Computed values

1. NdNi₅Sn in P6₃/mmc: r2SCAN electric field gradient Vzz at Sn -10.8 ×10²¹ V/m², Sn quadrupolar asymmetry parameter ηQ 0.00
2. RbIn2UBr8 in P2/m: HSE06 computed VBM–CBM gap 0.21 eV
3. Sr3Cu3Zn8 in Immm: r2SCAN CIE 1976 lightness 84, CIELAB a* -2, b* value 6, C* value in CIELAB color space 6
4. PaUS₄ in I4₁/amd: r2SCAN total DOS at the Fermi energy calculated with SOC 0.70 per eV per atom
5. RbCu2Br2Cl in Cmcm: r²SCAN+rVV10 electric field gradient Vzz at Rb 2.75 ×10²¹ V/m², Rb quadrupolar asymmetry parameter ηQ 0.05, Rb quadrupolar coupling magnitude 8.89 MHz, highest Rb NQR frequency 4.45 MHz, electric field gradient Vzz at Cu 2.87 ×10²¹ V/m², Cu quadrupolar asymmetry parameter ηQ 0.80
6. Cd₅V₃O(PO₄)₆ in C2/c: r²SCAN+U net spin moment 0.08 Bohr magnetons per atom
7. V₆Cr₂Ga in C2/m: r2SCAN ρ × λ (worst axis) 25.9 ×10⁻¹⁶ Ω m²
8. La₆Ge₂Te₃Se in C2/m: r²SCAN+rVV10 n(Se 4p) per atom summed over filled states 4.5, EF-referenced center of mass of the occupied Se 4p partial DOS -4.24 eV
9. TaNiAs in Pnma: r2SCAN Ni quadrupolar coupling magnitude 6.08 MHz, highest Ni NQR frequency 3.24 MHz, electric field gradient Vzz at As 5.00 ×10²¹ V/m², As quadrupolar asymmetry parameter ηQ 0.25, As quadrupolar coupling magnitude 37.6 MHz, highest As NQR frequency 19.0 MHz
10. Ca₂Al₂Ge₃ in C2/m: r2SCAN real part ε1 of the complex permittivity for 633 nm light 13, dielectric loss factor ε″ at 633 nm wavelength 11
11. Mg₂GaSbN₄ in Pmn2₁: HSE06 computed VBM–CBM gap 2.64 eV
12. RbKPuO₄ in Cmcm: r²SCAN shifted to the HSE06 gap long-wavelength index of refraction 1.92, optical permittivity ε_opt 3.70, n(589 nm) 1.99, static electronic birefringence 0.012, birefringence at a wavelength of 589 nm 0.029, absorption threshold for vertical transitions at α = 1 μm⁻¹ 2.83 eV
13. CePo₂ in P4/nmm: r²SCAN+rVV10 total DOS at the Fermi energy calculated with SOC 0.30 per eV per atom
14. Ti₅Ir₄Pt in P4/mmm: r2SCAN E_f -0.94 eV per atom
15. C13H14Cl2F6N3P in P-1: r²SCAN+rVV10 Bader volume averaged over C sites 9.5 Å^3, Bader volume averaged over H sites 5.9 Å^3, Bader volume averaged over P sites 2.2 Å^3, Bader volume averaged over N sites 12.1 Å^3, Bader volume averaged over Cl sites 28.0 Å^3, Bader volume averaged over F sites 14.8 Å^3
16. Hf₂V₃Al in R3̄m: r2SCAN orbital-resolved DOS at EF for Hf 5d (eV⁻¹ per Hf atom) 1.04, orbital-resolved DOS at EF for V 3d (eV⁻¹ per V atom) 1.00, orbital-resolved DOS at EF for Al 3p (eV⁻¹ per Al atom) 0.19
17. K₂BaHgSb₂ in Pmc2₁: r²SCAN + spin-orbit coupling r2SCAN+SOC band gap 0.00 eV
18. NiPd3Se8 in C2/m: r²SCAN+rVV10 real part ε1 of the complex permittivity for 633 nm light -9.4, dielectric loss factor ε″ at 633 nm wavelength 29
19. Ca2CrAl3 in P63/mmc: r2SCAN plasma frequency 4.14 eV, root mean square (RMS) electron velocity on the Fermi surface 6.05 ×10⁵ m/s, electrical resistivity times electron MFP 18.2 ×10⁻¹⁶ Ω m², smallest principal plasma frequency 0.93 eV, maximum plasma energy ħω_p 5.02 eV, resistivity–mean free path product along the best axis 12.5 ×10⁻¹⁶ Ω m²
20. KSnCl2F in P21/m: r²SCAN+rVV10 m*h,b 1.0 m_0, effective mass of holes at an angle of 6° to [101̄] 3.5 m_0, effective mass of holes at an angle of 10° to [101] 6.1 m_0
21. TaMoS₄ in Pm: r²SCAN+rVV10 elastic stiffness C46 3.1 GPa
22. Dy-124 (Ba₂DyCu₄O₈): r2SCAN bulk modulus 119 GPa
23. V₃Al in P4/mmm: r2SCAN plasma frequency 2.54 eV, root mean square (RMS) electron velocity on the Fermi surface 2.89 ×10⁵ m/s, electrical resistivity times electron MFP 23.7 ×10⁻¹⁶ Ω m², smallest principal plasma frequency 2.32 eV, maximum plasma energy ħω_p 2.94 eV, resistivity–mean free path product along the best axis 16.6 ×10⁻¹⁶ Ω m²
24. SrNpO4 in C2/m: r2SCAN Np–O nearest-neighbor distance 1.96 angstrom, Sr–O nearest-neighbor distance 2.50 angstrom